Task: estimate the r²SCAN result for a Ga atom (bonded to 5 O; 2.38 Å from the defect) at interstitial H (charge -1; as a hydroxyl; nearest metals Zn at 2.3 Å, Ga at 2.4 Å, Zn at 2.7 Å, In at 2.8 Å and Ga at 2.8 Å) in amorphous In-Ga-Zn oxide (In:Ga:Zn = 3:1:2) (remark: such values missed their lab check; a learned potential made the glass; it may ionize in a larger cell; metals trap two of the electrons, and in HSE06 such forms are almost never as stable as charge +1; includes a lasting rearrangement of the glass).
Answer: ⁷¹Ga quadrupolar coupling constant C_Q -19.6 MHz and electric-field-gradient (EFG) asymmetry η 0.24

Q: What does HSE06 on r2SCAN geometries give for a Ga atom (bonded to 4 O; 3.89 Å from the defect) at an O vacancy holding one H (charge -1; as H on metal; the missing O was bonded to 1 Ga and 3 Zn; nearest metals Zn at 2.0 Å, Ga at 2.2 Å, Zn at 2.5 Å, Zn at 2.5 Å and Zn at 2.7 Å) in amorphous InGaZnO4 of low density (5.53 g/cm³) (remark: such values missed their lab check; a learned potential made the glass; it may ionize in a larger cell; metals trap two of the electrons, and in HSE06 such forms are almost never as stable as charge +1)?
A: The ⁷¹Ga quadrupolar coupling constant C_Q is 12.9 MHz.

Q: What does HSE06 on r2SCAN geometries give for a Ga atom (bonded to 5 O; 3.71 Å from the defect) at an O vacancy (charge 0; the missing O was bonded to 3 Ga; nearest metals Ga at 1.5 Å, Ga at 1.6 Å, Ga at 2.5 Å, Ga at 3.3 Å and Ga at 3.3 Å) in Ga2O3 (amorphous) (remark: such values missed their lab check; a learned potential made the glass)?
A: The ⁷¹Ga quadrupolar coupling constant C_Q is -26.4 MHz.

Q: What does r²SCAN give for a Ga atom (bonded to 6 O; 3.29 Å from the defect) at an O vacancy holding one H (charge +1; as H on metal; the missing O was bonded to 1 In and 2 Ga; nearest metals Ga at 1.8 Å, In at 2.0 Å, Ga at 2.7 Å, Ga at 3.0 Å and In at 3.2 Å) in amorphous In-Ga oxide (In:Ga = 1:1) (remark: such values missed their lab check; a learned potential made the glass)?
A: The ⁷¹Ga quadrupolar coupling constant C_Q is -12.6 MHz and the electric-field-gradient (EFG) asymmetry η is 0.62.

Task: estimate the HSE06 on r2SCAN geometries result for a Ga atom (with a share of the trapped electrons; neighbours O at 1.83, 1.92 and 1.93 Å; nearest metal In at 2.58 Å; 2.47 Å from the defect) at interstitial H (charge -1; as a hydroxyl; nearest metals Zn at 2.4 Å, Ga at 2.5 Å, In at 2.5 Å, In at 3.0 Å and Ga at 3.2 Å) in amorphous In-Ga-Zn-O (In:Ga:Zn = 2:2:1) (remark: such values missed their lab check; a learned potential made the glass; it may ionize in a larger cell; metals trap two of the electrons, and in HSE06 such forms are almost never as stable as charge +1; the sign means little, as η is near 1).
Answer: ⁷¹Ga quadrupolar coupling constant C_Q 23.2 MHz and electric-field-gradient (EFG) asymmetry η 0.88

Q: What does LAK on r2SCAN geometries give for a Ga atom (bonded to 5 O; 3.59 Å from the defect) at an O vacancy (charge +2; the missing O was bonded to 1 In, 1 Ga and 1 Zn; nearest metals Zn at 2.0 Å, Ga at 2.5 Å, In at 2.5 Å, Zn at 3.2 Å and Ga at 3.6 Å) in amorphous In-Ga-Zn oxide (In:Ga:Zn = 4:2:3) (remark: such values missed their lab check; a learned potential made the glass)?
A: The ⁷¹Ga quadrupolar coupling constant C_Q is 19.7 MHz.

Q: What does r²SCAN give for a Ga atom (bonded to 4 O; 2.42 Å from the defect) at an O vacancy (charge +2; the missing O was bonded to 1 Ga and 3 Zn; nearest metals Zn at 2.2 Å, Zn at 2.4 Å, Ga at 2.4 Å, Zn at 2.6 Å and Ga at 3.1 Å) in amorphous In-Ga-Zn-O (In:Ga:Zn = 1:1:4) (remark: such values missed their lab check; a learned potential made the glass)?
A: The ⁷¹Ga quadrupolar coupling constant C_Q is 24.1 MHz and the electric-field-gradient (EFG) asymmetry η is 0.36.

Task: estimate the r²SCAN result for a Ga atom (bonded to 4 O; 3.42 Å from the defect) at an O vacancy holding two H (charge +2; as one H on metal and a hydroxyl; the missing O was bonded to 2 In, 1 Ga and 1 Zn; nearest metals Zn at 2.0 Å, Ga at 2.1 Å, In at 2.5 Å, In at 2.9 Å and Ga at 3.2 Å) in amorphous In-Ga-Zn-O (In:Ga:Zn = 1:2:1) (remark: such values missed their lab check; a learned potential made the glass).
Answer: ⁷¹Ga quadrupolar coupling constant C_Q 8.6 MHz and electric-field-gradient (EFG) asymmetry η 0.61

Task: estimate the LAK on r2SCAN geometries result for a Ga atom (bonded to 5 O; 2.61 Å from the defect) at an O vacancy holding two H (charge +2; as one H on metal and a hydroxyl; the missing O was bonded to 3 Ga; nearest metals Ga at 2.0 Å, Ga at 2.2 Å, Ga at 2.6 Å, Ga at 3.2 Å and Ga at 3.4 Å) in amorphous ternary oxide containing indium and gallium in a mole ratio of 1 to 5 (remark: such values missed their lab check; a learned potential made the glass).
Answer: ⁷¹Ga quadrupolar coupling constant C_Q 21.1 MHz

Q: What does LAK on r2SCAN geometries give for a Ga atom (bonded to 4 O at 1.81 to 1.93 Å) in amorphous In-Ga-Zn-O (In:Ga:Zn = 1:3:2) (quenched sample no. 3, free of defects) (remark: such values missed their lab check; a learned potential made the glass)?
A: The ⁷¹Ga quadrupolar coupling constant C_Q is 20.6 MHz.

Task: estimate the r²SCAN result for a Ga atom (with a share of the trapped electrons; neighbours O at 1.84, 1.89 and 1.95 Å; nearest metal Zn at 2.37 Å; 2.61 Å from the defect) at an O vacancy holding one H (charge -1; as H on metal; the missing O was bonded to 3 In and 1 Ga; nearest metals In at 1.8 Å, In at 2.4 Å, Ga at 2.6 Å, In at 3.5 Å and In at 3.6 Å) in amorphous In-Ga-Zn-O (In:Ga:Zn = 2:1:1) (remark: such values missed their lab check; a learned potential made the glass; it may ionize in a larger cell; metals trap two of the electrons, and in HSE06 such forms are almost never as stable as charge +1; includes a lasting rearrangement of the glass).
Answer: ⁷¹Ga quadrupolar coupling constant C_Q -22.2 MHz and electric-field-gradient (EFG) asymmetry η 0.45

Q: What does r²SCAN give for a Ga atom (with a share of the trapped electrons; neighbours O at 1.84, 1.89 and 1.96 Å; nearest metal Zn at 2.35 Å; 3.86 Å from the defect) at interstitial H (charge -1; as a hydroxyl; nearest metals Zn at 2.4 Å, Zn at 2.4 Å, Zn at 2.4 Å, Ga at 2.9 Å and Zn at 2.9 Å) in amorphous Ga-Zn oxide (Ga:Zn = 1:5) (remark: such values missed their lab check; a learned potential made the glass; metals trap two of the electrons, and in HSE06 such forms are almost never as stable as charge +1)?
A: The ⁷¹Ga quadrupolar coupling constant C_Q is -25.0 MHz and the electric-field-gradient (EFG) asymmetry η is 0.50.

Task: estimate the HSE06 on r2SCAN geometries result for a Ga atom (bonded to 5 O; 2.73 Å from the defect) at an O vacancy (charge 0; the missing O was bonded to 1 In and 2 Ga; nearest metals Ga at 1.5 Å, Ga at 1.5 Å, In at 2.3 Å, Ga at 2.7 Å and Ga at 3.5 Å) in amorphous In-Ga-Zn-O (In:Ga:Zn = 2:3:1) (remark: such values missed their lab check; a learned potential made the glass).
Answer: ⁷¹Ga quadrupolar coupling constant C_Q -10.2 MHz

Task: estimate the HSE06 on r2SCAN geometries result for a Ga atom (bonded to 4 O at 1.83 to 1.87 Å) in amorphous In-Ga-Zn-O (In:Ga:Zn = 3:2:1) (quenched sample no. 1, free of defects) (remark: such values missed their lab check; a learned potential made the glass).
Answer: ⁷¹Ga quadrupolar coupling constant C_Q -15.5 MHz

Q: What does r²SCAN give for a Ga atom (with a share of the trapped electrons; neighbours O at 1.82, 1.87 and 1.93 Å; nearest metal Ga at 2.34 Å; 4.9 Å from the defect) at interstitial H (charge -1; as a hydroxyl; nearest metals Ga at 2.4 Å, Zn at 2.5 Å, Zn at 2.6 Å, Zn at 2.7 Å and Ga at 2.9 Å) in amorphous In-Ga-Zn-O (In:Ga:Zn = 1:3:6) (remark: such values missed their lab check; a learned potential made the glass; metals trap two of the electrons, and in HSE06 such forms are almost never as stable as charge +1; includes a lasting rearrangement of the glass; the sign means little, as η is near 1)?
A: The ⁷¹Ga quadrupolar coupling constant C_Q is -18.8 MHz and the electric-field-gradient (EFG) asymmetry η is 0.94.

Q: What does HSE06 on r2SCAN geometries give for a Ga atom (bonded to 4 O; 3.26 Å from the defect) at interstitial H (charge -1; as H on metal; nearest metals In at 1.9 Å, In at 2.0 Å, Zn at 2.8 Å, In at 2.9 Å and Ga at 3.2 Å) in amorphous In-Ga-Zn-O (In:Ga:Zn = 1:4:1) (remark: such values missed their lab check; a learned potential made the glass; usually not the lowest form at this charge; the sign means little, as η is near 1)?
A: The ⁷¹Ga quadrupolar coupling constant C_Q is -14.9 MHz.

Q: What does LAK on r2SCAN geometries give for a Ga atom (bonded to 5 O; 2.96 Å from the defect) at an O vacancy holding one H (charge -1; as H on metal; the missing O was bonded to 2 In and 2 Zn; nearest metals Zn at 2.0 Å, In at 2.1 Å, In at 2.3 Å, Zn at 2.4 Å and Ga at 2.7 Å) in amorphous In-Ga-Zn-O (In:Ga:Zn = 2:1:2) (remark: such values missed their lab check; a learned potential made the glass; it may ionize in a larger cell; metals trap two of the electrons, and in HSE06 such forms are almost never as stable as charge +1)?
A: The ⁷¹Ga quadrupolar coupling constant C_Q is 11.9 MHz.

Q: What does LAK on r2SCAN geometries give for a Ga atom (bonded to 4 O; 3.65 Å from the defect) at an O vacancy (charge 0; the missing O was bonded to 2 Ga and 1 Zn; nearest metals Ga at 1.5 Å, Ga at 1.7 Å, Zn at 2.2 Å, Ga at 3.2 Å and Ga at 3.3 Å) in amorphous ternary oxide containing gallium and zinc in a mole ratio of 2 to 1 (remark: such values missed their lab check; a learned potential made the glass)?
A: The ⁷¹Ga quadrupolar coupling constant C_Q is 17.2 MHz.

Task: estimate the HSE06 on r2SCAN geometries result for a Ga atom (bonded to 4 O; 3.43 Å from the defect) at an O vacancy (charge 0; the missing O was bonded to 1 In and 2 Ga; nearest metals Ga at 1.4 Å, Ga at 2.0 Å, In at 2.1 Å, Ga at 3.4 Å and Ga at 3.4 Å) in amorphous In-Ga oxide (In:Ga = 1:2) (remark: such values missed their lab check; a learned potential made the glass).
Answer: ⁷¹Ga quadrupolar coupling constant C_Q -17.0 MHz

Q: What does LAK on r2SCAN geometries give for a Ga atom (bonded to 5 O at 1.81 to 2.15 Å) in amorphous Ga-Zn oxide (Ga:Zn = 1:2) (defect-free, quenched sample 2) (remark: such values missed their lab check; a learned potential made the glass; the sign means little, as η is near 1)?
A: The ⁷¹Ga quadrupolar coupling constant C_Q is 28.0 MHz.